Calculated properties

r2SCAN+D3(BJ) predicts that Cu2ScAlCl8 (#5) has a static dielectric constant of 4.9.
PET-MAD-S 1.6 (machine-learned potential) gives InSc2Hf (#123) (remark: doubtful: it relaxed to a cell whose proportions differ from the given one's by over 8%) a bulk modulus of 63 GPa.
SCAN gives Mg2RuCd (#44) (remark: doubtful: it includes the strain energy of another functional's geometry) a formation energy of -0.05 eV/atom.
r2SCAN+D3(BJ) gives Ca3Si5 (#189) a formation energy of -0.45 eV/atom.
DFT-HSE06 gives MgPt4PdSb (#123) a bulk modulus of 181 GPa.
DFT (LDA) predicts that Ru2Co3Ag (#123) has a net magnetic moment of 0.00 μB/atom.
PET-OMAD-S+D3(BJ) (machine-learned potential) gives Y2SSe2 (R-3m) a volume of 24.6 Å³/atom.
DFT-HSE06 gives Mg2CdO3 (P-3m1) (at 6 GPa) a volume of 10.2 Å³/atom.
r2SCAN+D3(BJ)-ATM predicts that Ba2ScAuO4 (P4/mmm) has a volume of 17.6 Å³/atom.
SevenNet-0+D3(BJ) (machine-learned potential) predicts that CaLaZnSbO6 (#8) has a shear modulus (Hill average) of 45.66 GPa, a Young's modulus (Hill average) of 123.3 GPa, a Poisson's ratio (Hill average) of 0.350, a longitudinal speed of sound in a polycrystal of 5.694 km/s, a transverse speed of sound in a polycrystal of 2.735 km/s and an elastic Debye temperature of 393.8 K.
DFT-PBEsol predicts that AgIn3P2Se2 (#115) has a lowest optical phonon at the zone centre (negative if imaginary) of 29.73 cm⁻¹.
MACE-MPA-0 (machine-learned potential) predicts that K3NbO4 (#44) has a lowest optical phonon at the zone centre (negative if imaginary) of -93.60 cm⁻¹.
DFT-HSE06 gives L12 ZrIr3 (#221) a theoretical band gap of 0.00 eV.
DFT (LDA) predicts that SnPbCl2I2 (#2) has a formation energy of -1.06 eV/atom.
r2SCAN+D3(BJ) gives HfNCl (Pmmn) a lowest optical phonon at the zone centre (negative if imaginary) of 90.84 cm⁻¹, a mean lattice thermal conductivity at 300 K of 15.35 W/(m K) and a mean lattice thermal conductivity at 300 K with a single isotope of each element of 15.72 W/(m K).
WC predicts that As4Te3 (#166) (at 1.5 gigapascals) has a density of states within about 0.2 eV of the Fermi level of 0.103 states/eV per atom.
DFT-HSE06 gives K2FeGeTe4 (#121) (remark: doubtful: the cell isn't fully relaxed) a volume of 33.4 Å³/atom.
DFT-HSE06 predicts that Na2GeN2 (#139) ((100) in-plane biaxial strain of -0.75%) has a volume of 16.3 Å³/atom.
DFT (LDA) predicts that LaTaNbAu2 (#119) has a density of states within about 0.2 eV of the Fermi level of 1.276 states/eV per atom.
DFT-HSE06 predicts that Ca2Zn2OSe2F2 (#139) has a theoretical smallest direct gap of 3.701 eV.
DFT-r2SCAN gives yttrium scandate (YScO3) (#161) a theoretical smallest direct gap of 5.145 eV.
DFT-PBEsol gives Ba2AuAs (#225) (at the lattice parameters of Ba2AuSb) a theoretical smallest direct gap of 0.757 eV.
rVV10 gives POF (#33) (remark: doubtful: two programs disagree under rVV10) a volume of 16.4 Å³/atom.
AM05 gives B4NP2As (R3m) a volume of 10.7 Å³/atom.